DFT results

Cl5 La3 O4 Ti1 (space group Pnma); r2SCAN with spin–orbit coupling; spin-orbit-induced spin splitting in the valence band: 0.00 meV; coefficient α of the SOC-induced valence-band spin splitting: 0.00 eV Å; magnitude of the conduction-band spin splitting: 0.00 meV; conduction-band spin-splitting constant α: 0.00 eV Å
Cs3TlMg2Br8 (space group P-3m1); r2SCAN with spin–orbit coupling; spin-orbit-induced spin splitting in the valence band: 0.00 meV; coefficient α of the SOC-induced valence-band spin splitting: 0.00 eV Å; magnitude of the conduction-band spin splitting: 0.00 meV; conduction-band spin-splitting constant α: 0.00 eV Å
CsLaPo2 (space group R-3m); r2SCAN with spin–orbit coupling; spin-orbit-induced spin splitting in the valence band: 0.00 meV; coefficient α of the SOC-induced valence-band spin splitting: 0.00 eV Å; magnitude of the conduction-band spin splitting: 0.00 meV; conduction-band spin-splitting constant α: 0.00 eV Å
Br1 Hg2 Sb3 (space group C2/c); r2SCAN with spin–orbit coupling; spin-orbit-induced spin splitting in the valence band: 0.00 meV; coefficient α of the SOC-induced valence-band spin splitting: 0.00 eV Å; magnitude of the conduction-band spin splitting: 0.00 meV; conduction-band spin-splitting constant α: 0.00 eV Å
NaBi3O2(AsO4)2 (space group P1); r2SCAN with spin–orbit coupling; spin-orbit-induced spin splitting in the valence band: 10 meV; coefficient α of the SOC-induced valence-band spin splitting: 0.07 eV Å; magnitude of the conduction-band spin splitting: 84 meV; conduction-band spin-splitting constant α: 0.54 eV Å
C13H15IO4 (space group P1); r2SCAN with spin–orbit coupling; spin-orbit-induced spin splitting in the valence band: 9 meV; coefficient α of the SOC-induced valence-band spin splitting: 0.06 eV Å; magnitude of the conduction-band spin splitting: 0.00 meV; conduction-band spin-splitting constant α: 0.08 eV Å
monoclinic Cu2SiS3 (space group Cc); r2SCAN with spin–orbit coupling; spin-orbit-induced spin splitting in the valence band: 1 meV; coefficient α of the SOC-induced valence-band spin splitting: 0.06 eV Å; magnitude of the conduction-band spin splitting: 0.00 meV
C10H21NO7Zn (space group P-1); r2SCAN with spin–orbit coupling; spin-orbit-induced spin splitting in the valence band: 0.00 meV; coefficient α of the SOC-induced valence-band spin splitting: 0.00 eV Å; magnitude of the conduction-band spin splitting: 0.00 meV; conduction-band spin-splitting constant α: 0.00 eV Å
C18H15ClN4O2 (space group P-1); r2SCAN with spin–orbit coupling; spin-orbit-induced spin splitting in the valence band: 0.00 meV; coefficient α of the SOC-induced valence-band spin splitting: 0.00 eV Å; magnitude of the conduction-band spin splitting: 0.00 meV; conduction-band spin-splitting constant α: 0.00 eV Å
ordered Rb1.5Na0.5AgBi (space group Pm); r2SCAN with spin–orbit coupling; spin-orbit-induced spin splitting in the valence band: 55 meV; magnitude of the conduction-band spin splitting: 13 meV; conduction-band spin-splitting constant α: 0.63 eV Å
BaCu2Te2 (space group Pnma); r2SCAN with spin–orbit coupling; spin-orbit-induced spin splitting in the valence band: 0.00 meV; coefficient α of the SOC-induced valence-band spin splitting: 0.00 eV Å; magnitude of the conduction-band spin splitting: 0.00 meV; conduction-band spin-splitting constant α: 0.00 eV Å
Ca3Ta2O8 (space group Cmce); r2SCAN with spin–orbit coupling; spin-orbit-induced spin splitting in the valence band: 0.00 meV; coefficient α of the SOC-induced valence-band spin splitting: 0.00 eV Å; magnitude of the conduction-band spin splitting: 0.00 meV; conduction-band spin-splitting constant α: 0.00 eV Å
potassium lutetium double phosphate (space group P-3); r2SCAN with spin–orbit coupling; spin-orbit-induced spin splitting in the valence band: 0.00 meV; coefficient α of the SOC-induced valence-band spin splitting: 0.00 eV Å; magnitude of the conduction-band spin splitting: 0.00 meV; conduction-band spin-splitting constant α: 0.00 eV Å
Br1 F3 Rb1 Sb1 (space group P-1); r2SCAN with spin–orbit coupling; spin-orbit-induced spin splitting in the valence band: 0.00 meV; coefficient α of the SOC-induced valence-band spin splitting: 0.00 eV Å; magnitude of the conduction-band spin splitting: 0.00 meV; conduction-band spin-splitting constant α: 0.00 eV Å
C17H14Cl2O4 (space group P-1); r2SCAN with spin–orbit coupling; spin-orbit-induced spin splitting in the valence band: 0.00 meV; coefficient α of the SOC-induced valence-band spin splitting: 0.00 eV Å; magnitude of the conduction-band spin splitting: 0.00 meV; conduction-band spin-splitting constant α: 0.00 eV Å
C4H11ClSi (space group Pna2_1); r2SCAN with spin–orbit coupling; spin-orbit-induced spin splitting in the valence band: 0.00 meV; magnitude of the conduction-band spin splitting: 0.00 meV
Cd1 Cs2 O4 Pb1 (space group I-4); r2SCAN with spin–orbit coupling; spin-orbit-induced spin splitting in the valence band: 0.00 meV; magnitude of the conduction-band spin splitting: 0.00 meV
Cd1 Cl8 Cs3 Tl3 (space group R-3m); r2SCAN with spin–orbit coupling; spin-orbit-induced spin splitting in the valence band: 0.00 meV; coefficient α of the SOC-induced valence-band spin splitting: 0.00 eV Å; magnitude of the conduction-band spin splitting: 0.00 meV; conduction-band spin-splitting constant α: 0.00 eV Å
Cs3 O10 P1 U2 (space group C2/c); r2SCAN with spin–orbit coupling; spin-orbit-induced spin splitting in the valence band: 0.00 meV; coefficient α of the SOC-induced valence-band spin splitting: 0.00 eV Å; magnitude of the conduction-band spin splitting: 0.00 meV; conduction-band spin-splitting constant α: 0.00 eV Å
F7 Fr1 La2 (space group Cmmm); r2SCAN with spin–orbit coupling; spin-orbit-induced spin splitting in the valence band: 0.00 meV; coefficient α of the SOC-induced valence-band spin splitting: 0.00 eV Å; magnitude of the conduction-band spin splitting: 0.00 meV; conduction-band spin-splitting constant α: 0.00 eV Å
ordered Rb0.5Li0.5BCl4 (space group R-3); r2SCAN with spin–orbit coupling; spin-orbit-induced spin splitting in the valence band: 0.00 meV; coefficient α of the SOC-induced valence-band spin splitting: 0.00 eV Å; magnitude of the conduction-band spin splitting: 0.00 meV; conduction-band spin-splitting constant α: 0.00 eV Å
Ba3 Cd1 Ge2 O8 (space group P-3m1); r2SCAN with spin–orbit coupling; spin-orbit-induced spin splitting in the valence band: 0.00 meV; coefficient α of the SOC-induced valence-band spin splitting: 0.00 eV Å; magnitude of the conduction-band spin splitting: 0.00 meV; conduction-band spin-splitting constant α: 0.00 eV Å
As1 Ba2 Bi1 Mg1 (space group Cmc2_1); r2SCAN with spin–orbit coupling; spin-orbit-induced spin splitting in the valence band: 29 meV; coefficient α of the SOC-induced valence-band spin splitting: 0.52 eV Å; magnitude of the conduction-band spin splitting: 24 meV; conduction-band spin-splitting constant α: 0.67 eV Å
O6 Sc2 W1 (space group P321); r2SCAN with spin–orbit coupling; spin-orbit-induced spin splitting in the valence band: 10 meV; coefficient α of the SOC-induced valence-band spin splitting: 0.18 eV Å; magnitude of the conduction-band spin splitting: 33 meV; conduction-band spin-splitting constant α: 0.24 eV Å
Ca5(PO4)3F (space group P63/m); r2SCAN with spin–orbit coupling; spin-orbit-induced spin splitting in the valence band: 0.00 meV; coefficient α of the SOC-induced valence-band spin splitting: 0.00 eV Å; magnitude of the conduction-band spin splitting: 0.00 meV; conduction-band spin-splitting constant α: 0.00 eV Å
MgAl2(AsO4)2(OH)2·8H2O (space group P-1); r2SCAN with spin–orbit coupling; spin-orbit-induced spin splitting in the valence band: 0.00 meV; coefficient α of the SOC-induced valence-band spin splitting: 0.00 eV Å; magnitude of the conduction-band spin splitting: 0.00 meV; conduction-band spin-splitting constant α: 0.00 eV Å
As1 I1 Sr2 (space group R-3m); r2SCAN with spin–orbit coupling; spin-orbit-induced spin splitting in the valence band: 0.00 meV; coefficient α of the SOC-induced valence-band spin splitting: 0.00 eV Å; magnitude of the conduction-band spin splitting: 0.00 meV; conduction-band spin-splitting constant α: 0.00 eV Å
C20H8F10O4 (space group P-1); r2SCAN with spin–orbit coupling; spin-orbit-induced spin splitting in the valence band: 0.00 meV; coefficient α of the SOC-induced valence-band spin splitting: 0.00 eV Å; magnitude of the conduction-band spin splitting: 0.00 meV; conduction-band spin-splitting constant α: 0.00 eV Å
Au1 C1 Na5 O5 (space group Pmm2); r2SCAN with spin–orbit coupling; spin-orbit-induced spin splitting in the valence band: 0.00 meV; magnitude of the conduction-band spin splitting: 0.00 meV
In1 Li3 O8 P2 (space group C2/m); r2SCAN with spin–orbit coupling; spin-orbit-induced spin splitting in the valence band: 0.00 meV; coefficient α of the SOC-induced valence-band spin splitting: 0.00 eV Å; magnitude of the conduction-band spin splitting: 0.00 meV; conduction-band spin-splitting constant α: 0.00 eV Å
cubic cesium cadmium chloride (space group Pm-3m); r2SCAN with spin–orbit coupling; spin-orbit-induced spin splitting in the valence band: 0.00 meV; coefficient α of the SOC-induced valence-band spin splitting: 0.00 eV Å; magnitude of the conduction-band spin splitting: 0.00 meV; conduction-band spin-splitting constant α: 0.00 eV Å
Ca1 S1 Sb2 Sr3 (space group Immm); r2SCAN with spin–orbit coupling; spin-orbit-induced spin splitting in the valence band: 0.00 meV; coefficient α of the SOC-induced valence-band spin splitting: 0.00 eV Å; magnitude of the conduction-band spin splitting: 0.00 meV; conduction-band spin-splitting constant α: 0.00 eV Å